First-principles data

r2SCAN meta-GGA predicts that C at the Σ9 symmetric tilt grain boundary with [1-10] tilt axis and (114) habit plane in fcc Ir (one segregated atom for every 1.25 nm² of boundary) (remark: this method missed its lab check) has an E$_{seg}$ at the most stable segregation site, relative to an interstitial site in bulk Ir (negative if bound) of -1.83 eV.

r2SCAN meta-GGA predicts that N at the coincidence interface of Ir(111) with N-terminated TiN(111) (most stable interstitial site, one solute atom per 1.02 nm², matched at 16:13 surface cells, rotated by 13.9°, TiN strained by 0.8% and 0.8%) (remark: not checked against measurements; an idealized interface, with no sites tried inside the TiN) has a segregation energy relative to an interstitial site in bulk Ir (negative = favorable segregation) of -1.59 eV.